Computed values

O vacancy with added F near the amorphous Al2O3/amorphous InGaZnO4 interface, 0.2 Å into the amorphous InGaZnO4 from interface 1 by hybrid DFT (HSE06) (remark: one site in one model; not checked against measurements) -> binding energy (positive if bound) relative to a free F atom (charge +1 before and after) 5.91 eV